Compound & Space group & Case & Method & Remark & Result \\
\hline
NiRhAs & P4/nmm & r2SCAN structure & HSE06 & - & ballistic conductance per unit area across the (001) plane 0.211 ×10¹⁵ S/m²; ballistic conductance per unit area across the (100) plane 0.272 ×10¹⁵ S/m²; ballistic conductance per unit area across the (110) plane 0.250 ×10¹⁵ S/m²; ballistic conductance per unit area across the (101) plane 0.252 ×10¹⁵ S/m²; ballistic conductance per unit area across the (111) plane 0.244 ×10¹⁵ S/m² \\
bare ruthenium(0001) & - & reaction Mo(C6H6)2 → C12H11Mo* + H* (by C-H scission), 1.01 nm² cell, gas at 10 Pa & transition-state theory on rev-vdW-DF2//r²SCAN+rVV10 & this method missed its lab check on sticking probabilities; crowded by its periodic images; the adsorbed molecule has a nearly broken bond & k_B T² d ln k/dT for the reaction from the adsorbed state at 250 °C 1.00 eV; log k (base 10, k in s⁻¹) for the surface reaction from the adsorbed state at 250 °C 4.4 \\
hydroxylated monoclinic ZrO2(-111) with 4.5 bridging OH nm⁻² & - & reaction aniline → NHPh* + H* (by N-H scission), 1.33 nm² cell & rev-vdW-DF2//r²SCAN+rVV10 & r2SCAN+rVV10 missed its lab check on barriers & TS energy relative to separated reactants -0.56 eV \\
MoP4 & C2/c & r2SCAN structure, axes a < c < b & LAK & its Fermi surface is small, so slight doping could change this greatly & ρλ (constant λ, from direction-averaged σ) 352 ×10⁻¹⁶ Ω m² \\
w-GaN with Mg at 6.25% of the metal sites and charge-balancing vacancies at 2.08% of the N sites & - & stress-free, one quasi-random Ga45Mg3N47 cell, single domain & HSE06 & the same calculation in r2SCAN+rVV10 missed its lab check & piezoelectric modulus d33 3.1 pm/V; piezoelectric modulus d31 -1.6 pm/V; piezoelectric modulus d15 -3.3 pm/V; d33,f (clamped film, along c) 2.29 pm/V \\
gaseous GaMe & - & name: methylgallium & CCSD(T)//ωB97X-D3(BJ) & - & vertical ionization potential 8.00 eV \\
amorphous Si3N4 surface with 4.3 NH2 nm⁻² and 4.3 NH nm⁻² & - & reaction [C7H5O2]* + Ru(tmm)(CO)3 → [C7H5O2]Ru(tmm)(CO)2* + CO (Ru(tmm)(CO)3 = tricarbonyl(trimethylenemethane)ruthenium) at a full inhibitor layer of benzoic acid (bound by PhCOOH + NH2* → C7H5O2* + NH3; 4.3 per nm²), 1.16 nm² cell, gas at 10 Pa & transition-state theory on r²SCAN+rVV10 & not checked against measurements; from a constrained structure, not a true saddle; its edge-sharing tetrahedra may be unusually reactive; one patch of a glass that a learned potential made; the slab has a lower form; with estimated vibrations & base-10 logarithm of the Arrhenius A factor for reaction from the adsorbed precursor state in s⁻¹ at 250 °C 13.5; log k (base 10, k in s⁻¹) for the surface reaction from the adsorbed state at 250 °C -39.1 \\
α-quartz GeO2 & P3121 & nitrogen-on-oxygen substitution (N(O)), charge +1, spin 1, about C1 symmetry, nucleus: O with 2 Ge at 1.72 to 1.76 Å, 2.85 Å from the atom with the most spin & HSE06 & a lower, rearranged state exists & ¹⁷O isotropic hyperfine coupling constant -1.85 MHz; b(¹⁷O) in A∥ = a + 2b -1.83 MHz; ¹⁷O C_Q -7.58 MHz; asymmetry of the EFG tensor 0.53; Voronoi spin population of the atom 0.017 electrons; l = 0 projected spin population in the atom's PAW sphere 0.001 electrons \\
the reaction WCl6* + Si* → WCl5* + SiCl* on Si-terminated tetragonal WSi2(112) & - & - & r²SCAN+rVV10//rev-vdW-DF2 & the same calculation in rev-vdW-DF2 missed its lab check & transition-state energy relative to the separately adsorbed reactants 0.78 eV \\
gaseous EtC≡CEt & - & name: 3-hexyne & binary-encounter-Bethe (BEB) theory on Hartree-Fock orbitals with an ωB97M-V threshold & not checked against measurements & ⟨σ_ion v⟩ for Maxwellian electrons at kT_e = 2 eV 4.4e-16 m³/s; ⟨σ_ion v⟩ for Maxwellian electrons at kT_e = 3 eV 3.2e-15 m³/s; ⟨σ_ion v⟩ for Maxwellian electrons at kT_e = 5 eV 2e-14 m³/s; ⟨σ_ion v⟩ for Maxwellian electrons at kT_e = 10 eV 1e-13 m³/s \\
gas-phase dissociative ionization e⁻ + HNEt2 → NEt2⁺ (rearranged) + H + 2 e⁻ & - & parent molecule: diethylamine & PBE0-D3(BJ)//ωB97X-D3(BJ) & - & thermochemical threshold at 0 K 8.95 eV \\
bare tungsten(110) & - & reaction Mo(cht)(CO)3 → Mo(cht)(CO)2* + CO* (Mo(cht)(CO)3 = tricarbonyl(cycloheptatriene)molybdenum) at a full inhibitor layer of acetic acid (bound by AcOH → C2H3O2* + ½ H2; 7.4 per nm²), less one molecule per cell,, 1.48 nm² cell, gas at 10 Pa & transition-state theory on rev-vdW-DF2//r²SCAN+rVV10 & not checked against measurements; a lower path may exist; an unconfirmed saddle; with estimated vibrations & k_B T² d ln k/dT for the reaction from the adsorbed state at 250 °C 1.87 eV; log k (base 10, k in s⁻¹) for the surface reaction from the adsorbed state at 250 °C -8.4; log10 k_r (reverse reaction, k_r in s⁻¹) at 250 °C -6.4; log10 of the reaction probability at 250 °C -23.1 \\
Si–N scission reaction between F⁻ and a water-solvated silicon nitride cluster (Si(NH2)F2-N(SiH3)2) & - & 3 further explicit waters, etchant at 1 mol/L, associative path & ωB97M-V/C-PCM//B3LYP-D4 & this method missed its lab check; probably overstates the barrier, as another protonated group would leave first; ωB97M-V's Si-N barriers are far below those from measured etch rates & activation free energy at 25 °C (largest rise from the reactants or any earlier minimum) 70.6 kJ/mol; base-10 logarithm of the per-bond Eyring rate in s⁻¹ at 25 °C and an etchant concentration of 1 mol L⁻¹ 0.4 \\
Sm-doped antipolar orthorhombic Pbca HfO2 with 12.5% Sm on the cation sites and 3.12% charge-compensating O vacancies on the O sites & - & stress-free, one quasi-random Hf28Sm4O62 cell & r2SCAN & not checked against measurements & shortest edge length of the pseudo-cubic unit cell 5.082 Å; median of the three pseudocubic lattice parameters 5.142 Å; largest pseudocubic lattice parameter 5.247 Å \\
a-InGaZnO4 model prepared by cooling at 3 K/ps & - & In atom (bonded to 6 O; 3.61 Å from the defect) at an O vacancy holding one H (charge +1; as H on metal; the missing O was bonded to 2 In and 1 Ga; nearest metals Ga at 1.9 Å, In at 2.0 Å, In at 2.4 Å, Ga at 3.3 Å and Zn at 3.4 Å) & r2SCAN & such values missed their lab check, which had only other elements; a learned potential made the glass & quadrupole coupling constant C_Q of ¹¹⁵In 212 MHz; asymmetry η_Q of the quadrupole coupling tensor 0.46 \\
amorphous-phase GeS2 & - & reaction Ge-S + HF → Ge-F + H-S of one molecule with one Ge-S bond, at one 2.25 Å bond picked for a low transition state, with the attacked Ge bonded to 4 S, and the leaving S to 2 Ge at an angle of 104° to the bond, in the product & r²SCAN+rVV10 & a learned potential made the glass; other bonds change too & separation between the Ge under attack and the departing S 3.78 Å; Ge–F distance (attacked atom to the molecule's F) 1.79 Å; r(F_mol···H_transferred) 1.62 Å; r(leaving S···transferred H) 1.37 Å \\
F_O in a-In2O3 & - & charge +1, as a fluoride ion, with F bonded to In at 2.12 Å, In at 2.17 Å, In at 2.31 Å & r2SCAN & a learned potential made the glass & highest harmonic wavenumber of the defect with the host atoms frozen 425 1/cm; Bader effective charge of that F -0.79 e \\
amorphous Al2O3 with 7.2 OH per 100 Å² of surface & - & B2H6 adsorbed, 1.11 nm² cell & ωB97M-V//r²SCAN+rVV10 & not checked against measurements; includes a surface proton's move; one patch of a glass that a learned potential made; the slab has a lower form & E_ads of the molecule (negative = bound) -0.56 eV \\
SiCl3N(C(CH3)(NCH3))(CH3) adsorbed on Si-terminated IrSi(011) (axes b < a < c) & - & - & r²SCAN+rVV10//rev-vdW-DF2 & the same calculation in rev-vdW-DF2 missed its lab check; a lower, chelated state may have been missed & adsorption energy E_ads (negative = bound) -1.71 eV; ΔE_f (references: CH4(g), NH3(g), SiH4(g), HCl(g), H2(g)) 0.23 eV \\
pseudomorphic Al0.25Ga0.75N layer on a GaN(0001) substrate & - & Al atom (bonded to 4 N at 1.89 to 1.90 Å; 6.1 Å into the Al0.25Ga0.75N from the interface at the N face (000-1) of GaN) in a stack & PBEsol ΔSCF on HSE06 geometries & atoms' shifts narrowly missed their lab check; one small model of the interface; the alloy is an ordered stand-in; the frozen core made Al's shifts 12% off in test molecules & Al 2p XPS peak shift toward higher binding energy from the average position inside the Al0.25Ga0.75N -0.01 eV; ΔE_B(Al 2p, initial state) relative to the Al0.25Ga0.75N interior mean -0.01 eV; core-hole screening contribution to the Al 2p shift with respect to the average line in the interior of the Al0.25Ga0.75N 0.00 eV \\
surface-bound CH on silicon-terminated NiSi2(111) & - & - & rev-vdW-DF2 & this method missed its lab check & energy of formation from CH4(g) and H2(g) 1.87 eV \\
3C-SiC & - & defect pair of a boron-on-silicon substitution and a vacancy on the carbon sublattice (B(Si)–V(C)), in its lowest form at each charge & HSE06 & not checked against measurements & relaxation volume at charge +1, Fermi level at the top of the valence band -6.9 Å^3; relaxation volume in charge state +1 with the Fermi level at the conduction band minimum -7.3 Å^3; rate of change of the formation energy with equibiaxial tensile strain in (001), charge +1, Fermi level at the top of the valence band 133 meV/%; dE_f/dε for uniaxial stress ∥ [110] (ε > 0 in tension, q = +1, E_F = E_VBM, min. over orientations) 15 meV/%; maximum strain derivative of the defect formation energy over orientations, uniaxial tension along [110], charge state +1, Fermi level at the VBM 125 meV/% \\
cubic diamond (C) & - & sulfur in an interstitial position (S(i)), in the lowest form on its migration path & PBEsol & the same calculation in r2SCAN missed its lab check & V_rel (q = 0) 16.9 Å^3 \\
ScPt2Si & Cmcm & r2SCAN structure, axes a < c < b & r2SCAN & - & ⟨v_F⟩ 6.39 ×10⁵ m/s \\